First-principles data

Calculations on strontium titanate (SrTiO3) (Amm2) (ε_[001] = +3%, uniaxial) with PBE yield a lowest optical phonon frequency at Γ (imaginary shown as negative) of 124.4 cm⁻¹, a mean high-frequency relative permittivity of 5.546 and a mean long-wavelength refractive index of 2.355. Experimentally, unstrained SrTiO3 (Pm-3m) has an electronic permittivity of 6.1 (from refractive index squared) and a refractive index of 2.49 (average index).

Calculations on B1 lead sulfide (+3.6% shear, axes [001] and [110]) with PBE yield a lowest optical phonon frequency at Γ (imaginary shown as negative) of 11.38 cm⁻¹.

Calculations on GeHfO4 (Cmmm) (-1.6% uniaxial strain along [001]) with PBE yield a lowest optical phonon frequency at Γ (imaginary shown as negative) of 132.9 cm⁻¹.

With LDA, we obtain for rutile titanium dioxide (-3% biaxial strain parallel to (110)) a lowest optical phonon frequency at Γ (imaginary shown as negative) of -72.48 cm⁻¹, a mean high-frequency relative permittivity of 7.927 and a mean long-wavelength refractive index of 2.816. As measured, unstrained TiO2 (rutile, P42/mnm) has an electronic permittivity of 7.37 (weighted mean over directions) and a refractive index of 2.9 (larger of the two principal indices).

With PET-OMAD-S (machine-learned potential), we obtain for RhIrO4 (Cmmm) (at 4 GPa) a lowest optical phonon frequency at Γ (imaginary shown as negative) of 115.3 cm⁻¹.

With PBEsol, we obtain for tetragonal lead titanate (P4mm) (ε_[110] = -1.6%, uniaxial) a lowest optical phonon frequency at Γ (imaginary shown as negative) of 96.10 cm⁻¹.

With rev-vdW-DF2, we obtain for nickel monosilicide (NiSi) (Pmmn) (remark: doubtful: it relaxed to a cell whose proportions differ from the given one's by over 8%) a lowest optical phonon frequency at Γ (imaginary shown as negative) of 179.9 cm⁻¹.

Calculations on AlIn3N3Sb (Pmm2) with PET-MAD-S 1.6 (machine-learned potential) yield a lowest optical phonon frequency at Γ (imaginary shown as negative) of 74.61 cm⁻¹.

With PET-OMAD-S (machine-learned potential), we obtain for AlZn (R-3m) (+2% biaxial strain parallel to (0001)) a lowest optical phonon frequency at Γ (imaginary shown as negative) of 156.7 cm⁻¹.

With PBE+D3(BJ), we obtain for GaIn3Se4 (P3m1) a lowest optical phonon frequency at Γ (imaginary shown as negative) of 18.57 cm⁻¹.

Calculations on an ultrathin sheet of zinc indium sulfide (ZnIn2S4) (strained +2.4% along both in-plane axes) with PET-MAD-S 1.6 (machine-learned potential) yield a lowest optical phonon frequency at Γ (imaginary shown as negative) of 19.43 cm⁻¹.

With PBEsol, we obtain for lonsdaleite germanium (+3.6% biaxial strain parallel to (10-10)) a lowest optical phonon frequency at Γ (imaginary shown as negative) of 55.26 cm⁻¹.

Calculations on Ru2Co3Ni3 (P-4m2) with PET-OMat-S (machine-learned potential) yield a lowest optical phonon frequency at Γ (imaginary shown as negative) of 133.8 cm⁻¹.

Calculations on Ge2SSe (P4/mmm) with PBEsol yield a lowest optical phonon frequency at Γ (imaginary shown as negative) of -107.7 cm⁻¹.

Calculations on InGa3Sb4 (R3m) with PBE yield a lowest optical phonon frequency at Γ (imaginary shown as negative) of 30.65 cm⁻¹.

With PBE, we obtain for L12 Pt3Sn (Pm-3m) a lowest optical phonon frequency at Γ (imaginary shown as negative) of 83.48 cm⁻¹.

With MACE-MPA-0 (machine-learned potential), we obtain for AlGaHg2S4 (I-4) (remark: doubtful: it relaxed to a cell whose proportions differ from the given one's by over 8%) a lowest optical phonon frequency at Γ (imaginary shown as negative) of -26.56 cm⁻¹.

With MACE-MPA-0 (machine-learned potential), we obtain for Al2MgNbO6 (R32) a lowest optical phonon frequency at Γ (imaginary shown as negative) of -260.6 cm⁻¹.

Calculations on Al2Si2Y (P-3m1) (under 2 GPa) with SevenNet-0 (machine-learned potential) yield a lowest optical phonon frequency at Γ (imaginary shown as negative) of 119.9 cm⁻¹.

Calculations on HfO6Sr2Ti (P4mm) with SevenNet-l3i5 (machine-learned potential) yield a lowest optical phonon frequency at Γ (imaginary shown as negative) of -192.1 cm⁻¹.

With PET-MAD-S 1.6+D3(BJ) (machine-learned potential), we obtain for MoSTe (R3m) (-1.6% biaxial strain parallel to (0001)) a lowest optical phonon frequency at Γ (imaginary shown as negative) of 159.7 cm⁻¹.

Calculations on wurtzite GaN (P63mc) (-2% biaxial strain in the (0001) plane) with r²SCAN yield a lowest optical phonon frequency at Γ (imaginary shown as negative) of 139.7 cm⁻¹, a mean high-frequency relative permittivity of 5.329 and a mean long-wavelength refractive index of 2.308. Measurements on unstrained GaN (hexagonal, P63mc) find an electronic permittivity of 5.35 (298 K). Measurements on unstrained GaN (wurtzite, P63mc) find a refractive index of 2.3 (infrared).

With PET-OMat-S (machine-learned potential), we obtain for FeNiPt (P3m1) a lowest optical phonon frequency at Γ (imaginary shown as negative) of 85.02 cm⁻¹.

Calculations on Al3Mo2 (Fmmm) with SevenNet-l3i5 (machine-learned potential) yield a lowest optical phonon frequency at Γ (imaginary shown as negative) of -104.6 cm⁻¹.

Calculations on AlGaN2 (P-6m2) with PET-OMAD-S (machine-learned potential) yield a lowest optical phonon frequency at Γ (imaginary shown as negative) of -254.7 cm⁻¹.

Calculations on GeSi (P-3m1) with Tersoff (force field) yield a lowest optical phonon frequency at Γ (imaginary shown as negative) of 86.00 cm⁻¹.

With revPBE+D3(BJ), we obtain for CuAlSSe (R3m) a lowest optical phonon frequency at Γ (imaginary shown as negative) of 48.48 cm⁻¹.

Calculations on molybdenum phosphide (MoP) (P-6m2) (ε_[11-20] = -1%, uniaxial) with PBE yield a lowest optical phonon frequency at Γ (imaginary shown as negative) of 390.5 cm⁻¹.

With r²SCAN, we obtain for CaNbO3 (Pm-3m) (at 20 GPa) a lowest optical phonon frequency at Γ (imaginary shown as negative) of 63.43 cm⁻¹.

Calculations on RuCo2Si6 (Immm) with PET-OMat-S (machine-learned potential) yield a lowest optical phonon frequency at Γ (imaginary shown as negative) of 90.04 cm⁻¹.

Calculations on wurtzite zinc sulfide with revPBE+D3(BJ) yield a lowest optical phonon frequency at Γ (imaginary shown as negative) of 63.92 cm⁻¹.

With r²SCAN, we obtain for zinc blende indium phosphide (F-43m) (+3.6% shear, axes [110] and [001]) a lowest optical phonon frequency at Γ (imaginary shown as negative) of 292.0 cm⁻¹.